triclinic potassium neptunium plutonium bromide (K₂NpPuBr₈) [P1̄, triclinic] by r2SCAN+rVV10 → E_form -1.90 eV atom⁻¹
tetragonal americium titanium oxide (Am₂TiO₄) [I4/mmm, tetragonal] by r2SCAN+U → E_form -3.22 eV atom⁻¹
monoclinic thallium thorium tin telluride (Tl₂ThSnTe₄) [P2/m, monoclinic] by r2SCAN+rVV10 → E_form -0.76 eV atom⁻¹
BaZrH2Cl8 [P-1] by r2SCAN+rVV10 → E_form -1.83 eV atom⁻¹
monoclinic C₁₂H₁₄O₄S [P2₁, monoclinic] by r2SCAN+rVV10 → E_form -0.28 eV atom⁻¹
triclinic C₈H₂₂N₈NiO₁₀ [P1̄, triclinic] by r2SCAN+rVV10 → E_form -0.62 eV atom⁻¹
hexagonal lanthanum manganese aluminum germanide (La₃MnAl₃Ge₂) [P6̄2m, hexagonal] by r2SCAN → E_form -0.67 eV atom⁻¹
ScTi5 [P-62m] by r2SCAN → E_form 0.05 eV atom⁻¹